## Mg3B2N4 [I-4]
DFT (r2SCAN) results
heat of formation: -1.06 eV per atom

## L12 Ni3Pt [Pm-3m]
DFT (r2SCAN) results
heat of formation: -0.09 eV per atom

## CuZrO3 [P-1]
DFT (r2SCAN) results
heat of formation: -2.52 eV per atom

## SrSiF6 [R-3]
PBE0 results
heat of formation: -3.69 eV per atom

## PtSi3 [R-3m]
DFT (r2SCAN) results
heat of formation: -0.30 eV per atom

## Ru3Bi5 [P21/m]
r2SCAN+rVV10 results
heat of formation: 0.20 eV per atom

## Au3IrOF4 [P1]
r2SCAN+rVV10 results
heat of formation: -0.95 eV per atom

## ZnFeAuSe3 [P21212]
r2SCAN+rVV10 results
heat of formation: -0.40 eV per atom

## AuPO3 [Pnna]
DFT (r2SCAN) results
heat of formation: -1.51 eV per atom

## Ti2NbMo [Fm-3m]
DFT (r2SCAN) results
heat of formation: 0.07 eV per atom

## Ac2Si3O9 [I23]
DFT (r2SCAN) results
heat of formation: -3.17 eV per atom

## Sc3ZrRu2CuCd [C2/m]
r2SCAN+rVV10 results
heat of formation: -0.45 eV per atom

## Y6CrGe [P-4]
DFT (r2SCAN) results
heat of formation: -0.21 eV per atom

## BeSc3C2F3 [P63mc]
DFT (r2SCAN) results
heat of formation: -2.21 eV per atom

## AgInS2 [R-3m]
HSEsol results
heat of formation: -0.49 eV per atom

## Ta2MnFe3 [R-3m]
DFT (r2SCAN) results
heat of formation: -0.09 eV per atom